Q: What does r2SCAN+rVV10 give for Bi2RuO7 [P4mm]?
A: The density is 6.04 g/cm³, the energy above competing phases is 219 meV/atom, the cohesive energy is 4.07 eV/atom and the states at Fermi level is 0.13 per eV per atom.

Q: What does r2SCAN+rVV10 give for Pb3ZrO5 [Pmma]?
A: The density is 8.53 g/cm³, the energy above competing phases is 56 meV/atom and the cohesive energy is 5.34 eV/atom.

Task: estimate the r²SCAN result for Ni2Pd3 [I4/mmm].
Answer: volume 13.3 Å³ per atom

Q: What does r2SCAN+rVV10 give for NiMnS2 [P3m1]?
A: The volume is 17.2 Å³ per atom.